{"formula": "InAlP2", "sg": "P-4m2", "case": "interstitial Fe", "xc": "r²SCAN with HSE06 band edges", "remark": "a lower state may be missing; such peaks were too low in GaN", "photoluminescence peak energy for radiative recombination of a valence-band hole with the defect in charge state 0 [eV]": 1.28}